First-principles data

Q: What does r²SCAN give for the V_Mo–O complex in Mo2C (Pbcn, no. 60) (remark: not checked against measurements; the lowest interstitial has a host atom off its site, which may take a high barrier to reach; in the undisturbed crystal it would dissolve less, bind to vacancies more strongly and perhaps move faster; a lower form may have been missed)?
A: The log₁₀(N_vac/N_host) for a trapped O fraction of 0.5 at T = 100 °C is -16.4, the log₁₀(N_vac/N_host) for a trapped O fraction of 0.5 at T = 400 °C is -9.2 and the log₁₀(N_vac/N_host) for a trapped O fraction of 0.5 at T = 800 °C is -5.8.

Task: estimate the r²SCAN result for the V_Al–O complex in PtAl2 (Fm-3m, no. 225) (remark: not checked against measurements; the lowest interstitial has a host atom off its site, which may take a high barrier to reach; in the undisturbed crystal it would dissolve less, bind to vacancies more strongly and perhaps move faster).
Answer: log₁₀(N_vac/N_host) for a trapped O fraction of 0.5 at T = 100 °C -3.7, log₁₀(N_vac/N_host) for a trapped O fraction of 0.5 at T = 400 °C -1.9 and log₁₀(N_vac/N_host) for a trapped O fraction of 0.5 at T = 800 °C -1.1